Simulation summary

Cs2Pt(CN)4 [Imma]
functional: r2SCAN
volume: 24 Å3/atom

Fr2LiYbI6 [Fm-3m]
functional: r2SCAN+rVV10
volume: 42 Å3/atom